First-principles data

| crystal | case | method | remark | result |
|---|---|---|---|---|
| the reaction CH3OH* → CH2OH* + H* on Ru(0001) precovered with 1.3 dmpd per nm² | 1.59 nm² cell, dmpd: 2,4-dimethylpentadienyl | harmonic transition-state theory on RPBE//rev-vdW-DF2 | any barrier to entering the layer is left out | log10 of the reaction probability per collision from the gas (300 °C, if the layer doesn't block it) -11.3 |
| decomposition of *(CH3)2NNH2 to *N(CH3)2 and *NH2 on PF3-modified Ir(111) (PF3 coverage 2.9 nm⁻²) | cell cross-section 1.03 nm^2 | harmonic transition-state theory on r2SCAN+rVV10//rev-vdW-DF2 | the same calculation in rev-vdW-DF2 missed its lab check on clean surfaces' barriers; any barrier to entering the layer is left out; may be too fast, as any rise to the separated fragments isn't counted | log10 of the reaction probability per collision from the gas (300 °C, if the layer doesn't block it) 0.0 |
| decomposition of *RhCl(PF3)2 to *RhCl(PF3) and *PF3 on NH-modified Rh(211) (NH coverage 7.9 nm⁻²) | cell cross-section 1.78 nm^2 | harmonic transition-state theory on r2SCAN+rVV10//rev-vdW-DF2 | the same calculation in rev-vdW-DF2 missed its lab check on clean surfaces' barriers; the saddle has no imaginary mode on a rigid slab; the slab's lower magnetic state isn't used; may be too fast, as any rise to the separated fragments isn't counted | log10 of the reaction probability per collision from the gas (300 °C, if the layer doesn't block it) 0.0 |
| HCOOH(ad) → CHOH(ad) + O(ad) on EtCp/Mo(110) (EtCp precoverage 2.3 × 10¹⁴ cm⁻²) | lateral cell area: 1.75 nm² | harmonic transition-state theory on r2SCAN+rVV10//rev-vdW-DF2 | the same calculation in rev-vdW-DF2 missed its lab check on clean surfaces' barriers; any barrier to entering the layer is left out | log10 of the reaction probability per collision from the gas (300 °C, if the layer doesn't block it) 0.0 |
| surface step Co(CH$_2$CHCH$_2$)(CO)$_3$(ads) → Co(CO)$_3$(ads) + CH$_2$CHCH$_2$(ads) on Co/Si-terminated CoSi(100) with a preadsorbed CH$_3$ coverage of 5.1 nm⁻² | lateral cell area: 1.56 nm² | harmonic transition-state theory on RPBE//rev-vdW-DF2 | the barrier may be too high, as the path starts above the reactants' lowest state; may be too fast, as any rise to the separated fragments isn't counted | log10 of the reaction probability per collision from the gas (300 °C, if the layer doesn't block it) -30.9 |
| reaction SiH$_2$I$_2$* → SiH$_2$I* + I* on Si-terminated tetragonal WSi$_2$(112) precovered with 9.6 CO per nm² | lateral cell area: 1.24 nm² | harmonic transition-state theory on RPBE//rev-vdW-DF2 | the layer has a lower arrangement that the search missed; the barrier may be too high, as the path starts above the reactants' lowest state; the surface itself rearranges; counts from the reactant's rearranged layer; the top may be too high, as its layer is in a higher form than the reactant's; the search may have missed a lower arrangement of the layer; may include a further rebuilding of the surface; the layer is metastable; only an estimate, as no saddle converged | log10 of the reaction probability per collision from the gas (300 °C, if the layer doesn't block it) -20.6 |
| H loss from CoH(PF$_3$)$_4$* to give Co(PF$_3$)$_4$* and H* on the Si-terminated (111) facet of CoSi$_2$ already carrying 6.1 Co adatoms per nm² | lateral cell area: 1.49 nm² | harmonic transition-state theory on optB88-vdW//rev-vdW-DF2 | the same calculation in rev-vdW-DF2 missed its lab check on clean surfaces' barriers; the barrier may be far too high, as the path may not begin at the reactant's lowest pose; the program warned about an electronic state; only an estimate, as no saddle converged; may be too fast, as any rise to the separated fragments isn't counted | log10 of the reaction probability per collision from the gas (300 °C) -0.1 |
| reaction Mo((CH3)3CN)2(N(CH3)2)2* → Mo(CH3C(CH2)(CH3)N)((CH3)3CN)(N(CH3)2)2* + H* on Si-terminated tetragonal MoSi2(112) precovered with 4.8 Cl per nm² | lateral cell area: 1.65 nm² | harmonic transition-state theory on RPBE//rev-vdW-DF2 | the surface itself rearranges; the layer rearranges into a higher form than its reference, and a lower one may exist; may be too fast, as any rise to the separated fragments isn't counted | log10 of the reaction probability per collision from the gas (300 °C, if the layer doesn't block it) -56.2 |
| NbBr$_5$* → NbBr$_4$* + Br* step on NbSi$_2$(10$\bar{1}$2) with Si termination and 6.5 Br per nm² preadsorbed | lateral cell area: 1.53 nm² | harmonic transition-state theory on RPBE//rev-vdW-DF2 | the surface itself rearranges; the barrier may be far too high, as the top wasn't joined to the reactant; any barrier to entering the layer is left out; no saddle, as the path falls straight to the products; may be too fast, as any rise to the separated fragments isn't counted | log10 of the reaction probability per collision from the gas (300 °C, if the layer doesn't block it) -14.9 |
| the reaction Ni(dmap)2* → Ni(dmap)* + dmap* on Al/Ni-terminated NiAl(110) precovered with 1.8 dmap per nm² | 1.64 nm² cell, dmap: 1-dimethylamino-2-propoxide | harmonic transition-state theory on r2SCAN+rVV10//rev-vdW-DF2 | the same calculation in rev-vdW-DF2 missed its lab check on clean surfaces' barriers; the layer rearranges into a higher form than its reference, and a lower one may exist; the search may have missed a lower arrangement of the layer; any barrier to entering the layer is left out; DFT didn't follow the whole path; may be too fast, as any rise to the separated fragments isn't counted | log10 of the reaction probability per collision from the gas (300 °C, if the layer doesn't block it) -3.1 |